Computed values

amorphous In-Ga-Zn oxide (In:Ga:Zn = 3:1:2), In atom (bonded to 5 O; to 6 O without the defect; 2.35 Å from the defect) at an O vacancy (charge 0; the missing O was bonded to 2 In and 1 Ga; nearest metals In at 1.7 Å, In at 2.3 Å, Ga at 2.4 Å, Ga at 3.1 Å and Zn at 3.5 Å); HSE06 on r²SCAN geometries (remark: such values missed their lab check, which had only other elements; a learned potential made the glass; it may ionize in a larger cell); quadrupole coupling C_Q of ¹¹⁵In -285 MHz